{"formula": "F6 Li1 Rb2 Ti1", "sg": "#71", "xc": "r2SCAN+U shifted to the HSE06 gap", "refractive index na at 589 nm": 1.52, "refractive index for 589 nm light polarised parallel to the b-axis": 1.52, "c-axis refractive index at 589 nm": 1.51}
{"formula": "Ga4 Mg4 Sr5", "sg": "#87", "xc": "DFT (r2SCAN)", "per-atom electron population of the occupied Ga(4s) states": 1.7, "centre of gravity of the occupied Ga 4s states with respect to the Fermi energy [eV]": -5.80, "per-atom electron population of the occupied Ga(4p) states": 3.5, "centre of gravity of the occupied Ga 4p states with respect to the Fermi energy [eV]": -1.25}